According to vdW-DF-C09, orthorhombic ordered CaZn0.25Cd0.75Si (Imm2, No. 44) (remark: doubtful: it includes the strain energy of another functional's geometry) has a formation energy referenced to the P63/mmc phases of CaZnSi and CaCdSi of 8.887 meV/atom.